Br12 Mo1 S2 in C2/m by HSE06 hybrid DFT → largest sphere-integrated Mo moment magnitude 1.48 μ_B
CaCrAmO4 in P-1 by HSE06 hybrid DFT → largest sphere-integrated Am moment magnitude 5.34 μ_B, largest sphere-integrated Cr moment magnitude 2.36 μ_B
lishizhenite (ZnFe2(SO4)4·14H2O) by HSE06 hybrid DFT → largest sphere-integrated Fe moment magnitude 4.09 μ_B
Ca1 Cl6 K1 Mn1 in C2/c by HSE06 hybrid DFT → largest sphere-integrated Mn moment magnitude 3.76 μ_B
Bi2 Cr3 O8 in P63mc by HSE06 hybrid DFT → largest sphere-integrated Cr moment magnitude 2.28 μ_B, largest sphere-integrated O moment magnitude 0.17 μ_B
Ce1 Ni1 P2 Pd1 in P4/nmm by HSE06 hybrid DFT → largest sphere-integrated Ce moment magnitude 0.96 μ_B, largest sphere-integrated Ni moment magnitude 0.14 μ_B
Pa3 Se8 Tl2 in C2/m by HSE06 hybrid DFT → largest sphere-integrated Pa moment magnitude 0.47 μ_B
Cs1 Ru1 S2 in C2/m by HSE06 hybrid DFT → largest sphere-integrated Ru moment magnitude 1.23 μ_B
RbCuAuCl6 in P1 by HSE06 hybrid DFT → largest sphere-integrated Cu moment magnitude 0.64 μ_B
BaFeF5 in P21/c by HSE06 hybrid DFT → largest sphere-integrated Fe moment magnitude 4.09 μ_B, largest sphere-integrated F moment magnitude 0.11 μ_B
Br5 Cl1 K2 Mo1 in C2 by HSE06 hybrid DFT → largest sphere-integrated Mo moment magnitude 1.39 μ_B
galaxite (MnAl2O4) by HSE06 hybrid DFT → largest sphere-integrated Mn moment magnitude 4.02 μ_B [experiment: ordered moment 3.58 μB (spinel, for Mn, 4.2 K, tetrahedral site, inversion 0.042, not corrected for inversion, neutron diffraction)]
quadruple perovskite TbCu3Fe4O12 by HSE06 hybrid DFT (remark: 4f moments left out) → largest sphere-integrated Fe moment magnitude 3.97 μ_B
Be2 Cl8 Cs1 U1 in R-3 by HSE06 hybrid DFT → largest sphere-integrated U moment magnitude 2.74 μ_B
Cd5MnBr12 in C2/m by HSE06 hybrid DFT → largest sphere-integrated Mn moment magnitude 4.58 μ_B
Fe2 K1 O8 Rb3 in P-3m1 by HSE06 hybrid DFT → largest sphere-integrated Fe moment magnitude 1.45 μ_B